Computed values

Q: What does optB88-vdW//rev-vdW-DF2 give for the reaction cyclo[CH2CH2CH2CH2CH2CH]* → cyclo[CH2CH2CH2CH2CHCH]* + H* on Si-terminated C49-TiSi2(021) (axes a < c < b) (remark: the same calculation in rev-vdW-DF2 missed its lab check)?
A: The Ea from the adsorbed reactant is 1.39 eV.

Q: What does rev-vdW-DF2 give for the reaction CH3NH* → CH3N* + H* on Si-terminated ZrSi2(021) (axes c < a < b) (remark: this method missed its lab check)?
A: The Ea from the adsorbed reactant is 1.23 eV.

Q: What does r2SCAN+rVV10//rev-vdW-DF2 give for the dissociation of adsorbed HCO into adsorbed CH and O on W(110) (remark: the same calculation in rev-vdW-DF2 missed its lab check)?
A: The Ea from the adsorbed reactant is 0.19 eV.

Task: estimate the rev-vdW-DF2 result for MoCl₂* → MoCl* + Cl* on the Si-terminated Mo₃Si(110) surface (remark: this method missed its lab check).
Answer: Ea from the adsorbed reactant 0.35 eV

Q: What does optB88-vdW//rev-vdW-DF2 give for the elementary step O₂* → 2O* on Rh(111) in the presence of 6.0 CO* per nm² (surface cell area 1.01 nm²) (remark: the same calculation in rev-vdW-DF2 missed its lab check on clean surfaces' barriers)?
A: The Ea from the adsorbed reactant is 0.12 eV, the activation barrier for the back reaction starting from separately adsorbed products is 2.40 eV and the ETS(covered) − ETS(clean), both relative to the gas phase is 0.21 eV.

Task: estimate the optB88-vdW//rev-vdW-DF2 result for the reaction SiHF2* → SiHF* + F* on Ir(111) (remark: the same calculation in rev-vdW-DF2 missed its lab check).
Answer: Ea from the adsorbed reactant 1.34 eV

Task: estimate the RPBE//rev-vdW-DF2 result for the reaction CNH* → NH* + C* on Mo/Si-terminated tetragonal MoSi2(110).
Answer: Ea from the adsorbed reactant 1.29 eV

Task: estimate the optB88-vdW//rev-vdW-DF2 result for Al(CH₂CHCH₂)(C₂H₅)₂* dissociation into Al(CH₂CHCH₂)(C₂H₅)* and C₂H₅* on the Al/Ir-terminated IrAl(110) surface (remark: the same calculation in rev-vdW-DF2 missed its lab check).
Answer: Ea from the adsorbed reactant 0.04 eV and saddle-point energy with respect to the gaseous reactant -2.73 eV